Mg2CoIn8 (#123) was studied in r2SCAN meta-GGA, where its Bader partial charge averaged over Mg sites equals 1.46 e, its Bader partial charge averaged over Co sites equals -0.43 e and its Bader partial charge averaged over In sites equals -0.31 e.
RbTl2ScBr6 (#148) was studied in r²SCAN+rVV10, where its ab-plane effective electron mass equals 4.2 m_0 and its me*[001] equals 3.0 m_0.
BaCaTa2O7 (#71) was studied in HSE06 hybrid DFT, where its calculated lowest direct bandgap equals 4.17 eV, its calculated energy gap including spin-orbit interaction equals 3.85 eV and its calculated minimum direct band gap with spin-orbit coupling equals 4.15 eV.
Within r2SCAN meta-GGA, CoRhPd (#63) is found to have a Co 3d contribution to N(EF) in states per eV per Co atom of 0.63, a Rh 4d contribution to N(EF) in states per eV per Rh atom of 0.64 and a Pd 4d contribution to N(EF) in states per eV per Pd atom of 0.51.
C6H10CoN2O8 (#15) was studied in r²SCAN+U+rVV10, where its calculated Eg equals 2.46 eV.
Within r²SCAN+rVV10, NaPuTeSe (R3m) is found to have a saturation magnetisation μ_0M_s of 0.50 T.
Ag5Bi2O6 (#162) was studied in r2SCAN meta-GGA (remark: metallic, and in good metals electrons carry most of the heat), where its K/μ equals 8.00, its compressional wave velocity equals 3.73 km/s, its shear wave velocity equals 1.22 km/s, its average sound velocity equals 1.39 km/s, its ΘD equals 165 K and its minimum lattice thermal conductivity equals 0.54 W/mK.
Sr2PdTeO6 (#12) was studied in r2SCAN meta-GGA, where its mean Sr Bader volume equals 16.3 Å^3, its mean Pd Bader volume equals 17.1 Å^3, its mean Te Bader volume equals 8.7 Å^3 and its mean O Bader volume equals 13.3 Å^3.